## alpha-strontium metasilicate
BSE on r2SCAN results
oxygen K-edge XANES linear dichroic signal: 2.417 Mb
BSE core-exciton binding energy of the first O K-edge peak: 0.5 eV

## CaBi2Ta2O9 (Cmc21)
BSE on r2SCAN results
oxygen K-edge XANES linear dichroic signal: 0.92 Mb
BSE core-exciton binding energy of the first O K-edge peak: 0.4 eV

## yttrium hafnate pyrochlore
BSE on r2SCAN results
oxygen K-edge XANES linear dichroic signal: 0.00 Mb
BSE core-exciton binding energy of the first O K-edge peak: 1.1 eV

## Sr$_{3}$ZnPtO$_{6}$ (R-3c)
BSE on r2SCAN results
oxygen K-edge XANES linear dichroic signal: 0.95 Mb
BSE core-exciton binding energy of the first O K-edge peak: 2.5 eV